Computed values

exit-channel complex of the gas-phase protolysis Sn(N(CH$_3$)$_2$)4 + HCOOH ⟶ Sn(N(CH$_3$)$_2$)3(HCOO) + HN(CH$_3$)$_2$, singlet | PBE0-D3(BJ)//ωB97X-D3(BJ) (remark: not checked against measurements) | enthalpy at 298 K relative to the separated reactants: -104.3 kJ/mol
reactant complex of the gas-phase abstraction Ru(chd)(CO)3 + F → Ru(cyclo[CH2CHCHCHCHCH])(CO)3 + HF, doublet; chd: 1,3-cyclohexadiene | ωB97M-V//ωB97X-D3(BJ) (remark: not checked against measurements) | enthalpy at 298 K relative to the separated reactants: -222.4 kJ/mol
intermediate of the gas-phase ligand exchange VOCl3 + Al(N(CH3)2)3 → VO(N(CH3)2)Cl2 + Al(N(CH3)2)2Cl, singlet, with both the old and the new bonds | ωB97M-V//ωB97X-D3(BJ) (remark: not checked against measurements) | enthalpy at 298 K relative to the separated reactants: -130.9 kJ/mol
IrCl(CO)$_2$···CH$_3$OH precursor complex on the gas-phase oxidative-addition pathway to IrH(CH$_3$O)Cl(CO)$_2$, singlet | r2SCAN-D4//ωB97X-D3(BJ) (remark: not checked against measurements) | enthalpy at 298 K relative to the separated reactants: -117.2 kJ/mol
intermediate of the gas-phase ligand exchange PtH(MeCp)(CH3)2 + AlH3 → PtH2(MeCp)(CH3) + AlH2(CH3), singlet, with both the old and the new bonds | r2SCAN-D4//ωB97X-D3(BJ) (remark: not checked against measurements) | enthalpy at 298 K relative to the separated reactants: -54.4 kJ/mol
reactant complex of the gas-phase abstraction Sc(Me-amd)3 + H → Sc(CH3NC(CH2)NCH3)(Me-amd)2 + H2, doublet; Me-amd: N,N'-dimethylacetamidinate | ωB97M-V//ωB97X-D3(BJ) (remark: not checked against measurements) | enthalpy at 298 K relative to the separated reactants: 0.9 kJ/mol
exit-channel complex of the protolysis TiH$_3$I(g) + H$_2$(g) → TiH$_4$(g) + HI(g), singlet | PBE0-D3(BJ)//ωB97X-D3(BJ) (remark: not checked against measurements) | enthalpy at 298 K relative to the separated reactants: 155.5 kJ/mol
product complex of the gas-phase ligand exchange TiHCpCl2 + SiH4 → TiH2CpCl + SiH3Cl, singlet | r2SCAN-D4//ωB97X-D3(BJ) (remark: not checked against measurements) | enthalpy at 298 K relative to the separated reactants: 43.7 kJ/mol
pre-reactive complex of the abstraction RuCl2(CO)3 + SiCl3 → RuCl(CO)3 + SiCl4 in the gas phase, multiplicity = 2 | r2SCAN-D4//ωB97X-D3(BJ) (remark: not checked against measurements) | enthalpy at 298 K relative to the separated reactants: -122.7 kJ/mol
pre-reactive complex for the protonolysis reaction ReF$_6$ + N$_2$H$_4$ → Re(NH$_2$NH)F$_5$ + HF in the gas phase, doublet | PW6B95-D3(BJ)//ωB97X-D3(BJ) (remark: not checked against measurements; spin-contaminated; strong spin-orbit coupling is left out) | enthalpy at 298 K relative to the separated reactants: -75.6 kJ/mol
reactant complex of the gas-phase reaction Al(CH3CH(CH3)O)(CH3)2 + SiF(OSiH3)3 → Al(CH3CH(CH3)O)(CH3)F + Si(CH3)(OSiH3)3, singlet; second reactant: a molecular model of a fluoride; surface modeled: silica | PBE0-D3(BJ)//ωB97X-D3(BJ) (remark: not checked against measurements) | enthalpy at 298 K relative to the separated reactants: -98.0 kJ/mol
the reactant complex of the gas-phase protolysis TaI5 + PH3 → Ta(PH2)I4 + HI, singlet | r2SCAN-D4//ωB97X-D3(BJ) (remark: not checked against measurements) | enthalpy at 298 K relative to the separated reactants: -64.5 kJ/mol
exit-channel complex of the protolysis WH$_3$Br$_2$(g) + H$_2$(g) → WH$_4$Br(g) + HBr(g), doublet | PBE0-D3(BJ)//ωB97X-D3(BJ) (remark: not checked against measurements; strong spin-orbit coupling is left out) | enthalpy at 298 K relative to the separated reactants: 103.6 kJ/mol
product complex of the gas-phase ligand exchange Co(Me-amd)2 + Al(CH3)3 → Co(Me-amd)(CH3) + Al(Me-amd)(CH3)2, quartet; Me-amd: N,N'-dimethylacetamidinate | PW6B95-D3(BJ)//ωB97X-D3(BJ) (remark: not checked against measurements) | enthalpy at 298 K relative to the separated reactants: -161.4 kJ/mol
pre-reaction complex of the gas-phase insertion Pt(CH$_3$)$_2$(CO)$_2$ + SiCl$_2$ → Pt(SiCl$_2$CH$_3$)(CH$_3$)(CO)$_2$, singlet | r2SCAN-D4//ωB97X-D3(BJ) (remark: not checked against measurements) | enthalpy at 298 K relative to the separated reactants: -60.3 kJ/mol
the reactant complex of the gas-phase abstraction Cu(P(CH3)3)Cp + H → Cu(P(CH2)(CH3)2)Cp + H2, doublet | ωB97M-V//ωB97X-D3(BJ) (remark: not checked against measurements) | enthalpy at 298 K relative to the separated reactants: -91.7 kJ/mol
pre-reactive complex for the protonolysis reaction AlH(CH$_3$)$_2$ + CH$_3$CH$_2$OH → AlH(CH$_3$CH$_2$O)(CH$_3$) + CH$_4$ in the gas phase, singlet | r2SCAN-D4//ωB97X-D3(BJ) (remark: not checked against measurements) | enthalpy at 298 K relative to the separated reactants: -88.5 kJ/mol
intermediate formed when CuI undergoes gas-phase ligand exchange with BCl$_3$ to yield CuCl and BCl$_2$I, singlet, with both the old and the new bonds | PW6B95-D3(BJ)//ωB97X-D3(BJ) (remark: not checked against measurements) | enthalpy at 298 K relative to the separated reactants: -25.0 kJ/mol
Ru(CH$_2$CHCH$_2$)$_2$···N$_2$H$_4$ precursor complex on the gas-phase oxidative-addition pathway to Ru(CH$_2$CHCH$_2$)$_2$(NH$_2$)$_2$, singlet | r2SCAN-D4//ωB97X-D3(BJ) (remark: not checked against measurements) | enthalpy at 298 K relative to the separated reactants: -107.9 kJ/mol
product complex of the gas-phase ligand exchange TiH(N(CH3)2)2Cl + SiH4 → TiH2(N(CH3)2)2 + SiH3Cl, singlet | r2SCAN-D4//ωB97X-D3(BJ) (remark: not checked against measurements) | enthalpy at 298 K relative to the separated reactants: 79.5 kJ/mol
pre-reactive complex for the protonolysis reaction Al(CH$_3$O)Cl$_2$ + CH$_3$OH → Al(CH$_3$O)$_2$Cl + HCl in the gas phase, singlet | ωB97M-V//ωB97X-D3(BJ) (remark: not checked against measurements) | enthalpy at 298 K relative to the separated reactants: -121.2 kJ/mol
the product complex of the gas-phase ligand exchange Hf(N(CH3)2)4 + Al(CH3)3 → Hf(N(CH3)2)3(CH3) + Al(N(CH3)2)(CH3)2, singlet | r2SCAN-D4//ωB97X-D3(BJ) (remark: not checked against measurements) | enthalpy at 298 K relative to the separated reactants: -156.1 kJ/mol
reactant complex (RC) for the ligand-exchange reaction WBr5 + TiCl4 → WBr4Cl + TiBrCl3 in the gas phase, multiplicity = 2 | PBE0-D3(BJ)//ωB97X-D3(BJ) (remark: not checked against measurements; strong spin-orbit coupling is left out) | enthalpy at 298 K relative to the separated reactants: -18.3 kJ/mol
pre-reactive complex for the protonolysis reaction TaI$_5$ + CH$_3$CH$_2$OH → Ta(CH$_3$CH$_2$O)I$_4$ + HI in the gas phase, singlet | r2SCAN-D4//ωB97X-D3(BJ) (remark: not checked against measurements) | enthalpy at 298 K relative to the separated reactants: -72.7 kJ/mol
reactant complex of the gas-phase abstraction Ta((CH3)3CN)(N(CH3)2)3 + OH → Ta(CH3C(CH2)(CH3)N)(N(CH3)2)3 + H2O, doublet | PW6B95-D3(BJ)//ωB97X-D3(BJ) (remark: not checked against measurements) | enthalpy at 298 K relative to the separated reactants: -216.0 kJ/mol
the reactant complex of the gas-phase ligand exchange BH2Br + AlH3 → BH3 + AlH2Br, singlet | r2SCAN-D4//ωB97X-D3(BJ) (remark: not checked against measurements) | enthalpy at 298 K relative to the separated reactants: -138.1 kJ/mol
pre-reactive complex for the protonolysis reaction WO(NH$_2$)$_3$F + NH$_3$ → WO(NH$_2$)$_4$ + HF in the gas phase, singlet | PW6B95-D3(BJ)//ωB97X-D3(BJ) (remark: not checked against measurements) | enthalpy at 298 K relative to the separated reactants: -21.8 kJ/mol
reactant complex of the gas-phase oxidative addition MoHCp(CO)2 + SiH2Cl2 → MoH(SiH2Cl)CpCl(CO)2, singlet | ωB97M-V//ωB97X-D3(BJ) (remark: not checked against measurements) | enthalpy at 298 K relative to the separated reactants: -162.1 kJ/mol
reactant adduct in the vapor-phase ligand-exchange step Al(C$_2$H$_5$)Cl$_2$ + Zn(C$_2$H$_5$)$_2$ → Al(C$_2$H$_5$)$_2$Cl + Zn(C$_2$H$_5$)Cl, singlet | PBE0-D3(BJ)//ωB97X-D3(BJ) (remark: not checked against measurements) | enthalpy at 298 K relative to the separated reactants: -29.8 kJ/mol
reactant complex of the gas-phase oxidative addition IrCp + H2O → IrHCp(OH), triplet | PW6B95-D3(BJ)//ωB97X-D3(BJ) (remark: not checked against measurements; strong spin-orbit coupling is left out) | enthalpy at 298 K relative to the separated reactants: -87.9 kJ/mol
reactant complex of the gas-phase abstraction Ru(CH3)Cp(CO)2 + NH2 → Ru(CH2)Cp(CO)2 + NH3, doublet | r2SCAN-D4//ωB97X-D3(BJ) (remark: not checked against measurements) | enthalpy at 298 K relative to the separated reactants: -10.2 kJ/mol
pre-reactive complex for the protonolysis reaction Ir(NH$_2$)F$_5$ + NH$_3$ → Ir(NH$_2$)$_2$F$_4$ + HF in the gas phase, quartet | ωB97M-V//ωB97X-D3(BJ) (remark: not checked against measurements; strong spin-orbit coupling is left out) | enthalpy at 298 K relative to the separated reactants: -51.4 kJ/mol